DFT results

r2SCAN+rVV10//rev-vdW-DF2 gives SiH3N(CH3)2 adsorbed on Si-terminated CoSi2(111) precovered with 2.7 Me-amd per nm² (1.49 nm² cell, Me-amd: N,N'-dimethylacetamidinate) (remark: the same calculation in rev-vdW-DF2 missed its lab check on clean surfaces; an adsorbed state may be short-lived; the layer has a lower arrangement that the search missed) an adsorption energy E$_{ads}$ (negative = bound) of -0.47 eV.
optB88-vdW//rev-vdW-DF2 predicts that CH$_3$CH$_2$OH adsorbed on the Rh(111) surface with 1.9 preadsorbed EtCp ligands per nm² (surface cell area 1.57 nm²) (remark: the same calculation in rev-vdW-DF2 missed its lab check on clean surfaces) has an adsorption energy E$_{ads}$ (negative = bound) of -0.67 eV.
r2SCAN+rVV10//rev-vdW-DF2 predicts that the HN(CH$_3$)$_2$–NiSi(010) adsorption system (nickel/silicon surface termination, Miller indices in the b < a < c setting) (remark: the same calculation in rev-vdW-DF2 missed its lab check) has an adsorption energy E$_{ads}$ (negative = bound) of -1.68 eV and a formation energy (gas-phase references: CH$_4$, NH$_3$, H$_2$) of 0.44 eV.
RPBE//rev-vdW-DF2 gives CH$_3$ on Ru(10$\bar{1}$5) + 1.2 chd/nm² precoverage (1.69 nm² cell, chd: 1,3-cyclohexadiene) (remark: the same calculation in rev-vdW-DF2 missed its lab check on clean surfaces) an adsorption energy E$_{ads}$ (negative = bound) of -1.89 eV.